gaseous SbMe2(OiPr) (name: isopropoxodimethylantimony) was studied in ωB97M-V//ωB97X-D3(BJ), where its ΔE$_{relax}$ (cation, neutral geometry → cation geometry) equals -0.54 eV. gaseous Mg(EtCp)(NH2) (name: amido(ethylcyclopentadienyl)magnesium) was studied in ωB97M-V//ωB97X-D3(BJ), where its ΔE$_{relax}$ (cation, neutral geometry → cation geometry) equals -0.17 eV. gaseous ScEt3 (name: triethylscandium) was studied in ωB97M-V//ωB97X-D3(BJ), where its ΔE$_{relax}$ (cation, neutral geometry → cation geometry) equals -0.75 eV. gaseous SnF(hmds) (name: (bis(trimethylsilyl)amido)fluorotin) was studied in ωB97M-V//ωB97X-D3(BJ), where its ΔE$_{relax}$ (cation, neutral geometry → cation geometry) equals -0.75 eV and its ΔE$_{relax}$ (anion, neutral geometry → anion geometry) equals -0.33 eV.